Calculated properties

gaseous MgH(OEt), name: ethoxohydridomagnesium by binary-encounter-Bethe (BEB) theory on G0W0 levels//ωB97X-D3(BJ) (remark: not checked against measurements) -> total electron ionization cross section at 70 eV 11.3 Å², total electron ionization cross section at 100 eV 10.8 Å², total electron ionization cross section at 200 eV 8.47 Å², total electron ionization cross section at 500 eV 4.92 Å², total electron ionization cross section at 1000 eV 2.97 Å²
2H-MoS2, N-for-S substitution, 2H polytype, at the measured lattice, charge -1, C3v symmetry, local vibrational mode: the 2nd highest of 3, 2-fold degenerate by PBEsol -> harmonic frequency 551 cm⁻¹